First-principles data

compound & system & functional & remark & result \\
\hline
regular O site near the SiO$_2$/Si(110) interface & 0.7 Å into the amorphous SiO2 from interface 1, total charge +1, reaction: H in a bond of the channel → H on the interface's O & r2SCAN + transition-state theory with a kT/h prefactor & one path at one site in one model; the reactants have a lower arrangement; not checked against measurements & log10 of the zero-point-corrected forward rate per second (at 125 °C) -3.0; log10 of the zero-point-corrected forward rate per second (at 400 °C) 3.7 \\
Si₂Ge≡Si• centre near the interface of SiO$_2$ on Si$_{0.5}$Ge$_{0.5}$(001) pseudomorphically strained to Si & 0.8 Å into the Si0.5Ge0.5 from interface 2, total charge 0, reaction: Si-H + H2O → Si-OH + H2 & RPBE + transition-state theory with a kT/h prefactor & one path at one site in one model; not checked against measurements & log10 of the zero-point-corrected forward rate per second (at 125 °C) 0.7; log10 of the zero-point-corrected forward rate per second (at 400 °C) 5.9; log10 of the zero-point-corrected reverse rate per second (at 125 °C) -3.3; log10 of the zero-point-corrected reverse rate per second (at 400 °C) 3.6 \\